Simulation summary

r2SCAN+rVV10 predicts that a polar Pca2_1 ZrO₂(001) slab between two RuAl(110) electrodes held at the same potential (8 cation planes thick, CsCl-type RuAl strained to fit the film, abrupt single-domain model, polarization counted from cubic fluorite, polarized from bottom to top, with one O moved from the film's outermost layer into the electrode at the top interface, one per 80 Å², neutral cell, planes counted from the interface that the polarization points away from) (remark: not checked against measurements) has a defect-induced band shift in cation layer 7 with respect to the Fermi level of -0.27 eV and a defect-induced band shift in cation layer 8 with respect to the Fermi level of -0.20 eV.
r2SCAN+rVV10 predicts that a shorted capacitor of wurtzite AlN (0001) between O-ended IrO2(101) electrodes (8 cation planes thick, rutile IrO2 strained to fit the film, single domain, polarized from bottom to top, with one N vacancy in the outermost layer at the bottom interface, one per 50 Å², neutral cell, planes counted from the interface that the polarization points away from) (remark: not checked against measurements; an electrode reconstructed) has a defect-induced band shift in cation layer 7 with respect to the Fermi level of -0.08 eV and a defect-induced band shift in cation layer 8 with respect to the Fermi level of -0.04 eV.